DFT results

r2SCAN run on CaAg in Cmcm, +0.5% biaxial strain parallel to (001) finished: maximum distance from Ag to its first-shell neighbors = 3.242 Å, perpendicular strain ε_⊥ along the (001) normal = -0.416 %
PBEsol run on AgBiO2 in C2/m, uniaxial [001] strain of +2.4% finished: maximum distance from Ag to its first-shell neighbors = 2.041 Å, mean transverse normal strain = -0.567 %
PBE run on Ag2Tl2AsCl in Pmn21, uniaxial [001] strain of -1% finished: maximum distance from Ag to its first-shell neighbors = 2.712 Å, mean transverse normal strain = 0.423 %
r2SCAN run on Ag4Bi in Ccce finished: maximum distance from Ag to its first-shell neighbors = 2.964 Å
PBE run on Cu2Ag5In3 in Pm, -3% biaxial strain parallel to (001) finished: maximum distance from Ag to its first-shell neighbors = 3.494 Å, perpendicular strain ε_⊥ along the (001) normal = 3.716 %
PBEsol run on AgInCuSn in Pm, pressurized to 3 GPa finished: maximum distance from Ag to its first-shell neighbors = 3.307 Å, volumetric strain = -3.735 %
PBEsol run on Ag5CuSn2 in Pm, -1% uniaxial strain along [001] finished: maximum distance from Ag to its first-shell neighbors = 3.025 Å
PBEsol run on Ag3Cu5O4 in Cm, +1.5% biaxial strain parallel to (001) finished: maximum distance from Ag to its first-shell neighbors = 2.120 Å, perpendicular strain ε_⊥ along the (001) normal = -2.435 %
PBE run on AgAu2 in Cmcm, -0.5% biaxial strain parallel to (001) finished: maximum distance from Ag to its first-shell neighbors = 2.948 Å, perpendicular strain ε_⊥ along the (001) normal = 0.721 %
r2SCAN run on AuAg2Bi2 in Cmce, at 0.5 GPa finished: maximum distance from Ag to its first-shell neighbors = 3.017 Å, volumetric strain = -0.717 %
PBE run on Ag2PdSn in Pm, uniaxial [100] strain of +0.8% finished: maximum distance from Ag to its first-shell neighbors = 3.160 Å, mean transverse normal strain = -0.271 %
PBE run on Co2Ag2Al3 in Cm, uniaxial [001] strain of +2% finished: maximum distance from Ag to its first-shell neighbors = 3.274 Å, mean transverse normal strain = -0.636 %
PBEsol run on Mn3Ni2AgP3 in Amm2, +1.6% biaxial strain in the (001) plane finished: maximum distance from Ag to its first-shell neighbors = 2.784 Å, perpendicular strain ε_⊥ along the (001) normal = -1.727 %
r2SCAN run on Cu4Ag2GaSn in Amm2, +2% biaxial strain parallel to (010) finished: maximum distance from Ag to its first-shell neighbors = 3.215 Å, perpendicular strain ε_⊥ along the (010) normal = -3.471 %
PBE run on silver copper sulfide (AgCuS) in Cmcm, -2.4% biaxial strain parallel to (010) finished: maximum distance from Ag to its first-shell neighbors = 2.441 Å, perpendicular strain ε_⊥ along the (010) normal = 2.009 %
r2SCAN run on Ag3In3Sn2 in Pmm2, pressurized to 2 GPa finished: maximum distance from Ag to its first-shell neighbors = 3.295 Å, volumetric strain = -3.451 %
PBEsol run on CoAgCu in Imm2, pressurized to 6 GPa finished: maximum distance from Ag to its first-shell neighbors = 2.624 Å, volumetric strain = -3.485 %
r2SCAN run on AuAg2In2 in Aea2 finished: maximum distance from Ag to its first-shell neighbors = 3.172 Å
PBEsol run on AgCu2Sn in Amm2 finished: maximum distance from Ag to its first-shell neighbors = 3.024 Å
PBE run on Ag5CuGaSn in Pmm2, at 7.5 GPa finished: maximum distance from Ag to its first-shell neighbors = 3.055 Å, volumetric strain = -6.939 %
PBE run on orthorhombic Ag3Sn, uniaxial [100] strain of +1.5% finished: maximum distance from Ag to its first-shell neighbors = 3.057 Å, mean transverse normal strain = -0.520 %
PBEsol run on Ag7Cd in Cmmm finished: maximum distance from Ag to its first-shell neighbors = 2.909 Å
PBEsol run on Hf4AuAgAl6 in C2/m, +2% biaxial strain parallel to (001) finished: maximum distance from Ag to its first-shell neighbors = 2.660 Å, perpendicular strain ε_⊥ along the (001) normal = -1.154 %
PBEsol run on Ag2NiSn in Pmn21, -0.8% biaxial strain parallel to (010) finished: maximum distance from Ag to its first-shell neighbors = 2.947 Å, perpendicular strain ε_⊥ along the (010) normal = 1.226 %
PBEsol run on KY2AgO4 in C2/m, -0.8% biaxial strain parallel to (010) finished: maximum distance from Ag to its first-shell neighbors = 2.651 Å, perpendicular strain ε_⊥ along the (010) normal = 0.496 %
PBEsol run on Ag2AuSn in P3m1, +1.5% biaxial strain parallel to (0001) (remark: doubtful) finished: maximum distance from Ag to its first-shell neighbors = 3.075 Å
PBEsol run on ordered AgAlSe0.5S1.5 in C2, +3% biaxial strain parallel to (001) finished: maximum distance from Ag to its first-shell neighbors = 2.634 Å, perpendicular strain ε_⊥ along the (001) normal = -3.621 %
r2SCAN run on Ag4Cu3Al in Pmm2, +3% biaxial strain in the (100) plane finished: maximum distance from Ag to its first-shell neighbors = 2.921 Å, perpendicular strain ε_⊥ along the (100) normal = -2.807 %
PBEsol run on Ag3Cu3Sn2 in Amm2, +0.8% biaxial strain parallel to (001) finished: maximum distance from Ag to its first-shell neighbors = 3.032 Å, perpendicular strain ε_⊥ along the (001) normal = -1.097 %
PBEsol run on AuAg3 in Pmmn finished: maximum distance from Ag to its first-shell neighbors = 2.885 Å
PBEsol run on Ag2PbSnS4 in C2/m, uniaxial [100] strain of -1.6% finished: maximum distance from Ag to its first-shell neighbors = 2.738 Å, mean transverse normal strain = 0.563 %
PBEsol run on LiAg3O2 in Ibam, +1.5% biaxial strain in the (001) plane finished: maximum distance from Ag to its first-shell neighbors = 2.119 Å, perpendicular strain ε_⊥ along the (001) normal = -1.000 %